Y$_3$SnN (No. 221) was studied in r2SCAN meta-GGA, where its incompressibility equals 95 GPa.
Within r2SCAN meta-GGA, Cu$_7$Al (No. 225) is found to have a hyperbolic bandwidth of 0.00 eV, a C* (CIE L*C*h) of 11, a lightness L* of 85, an a* (+ red, − green) of 2, a b* value of 11 and a minimum principal-axis plasma energy ħω_p,min of 7.91 eV.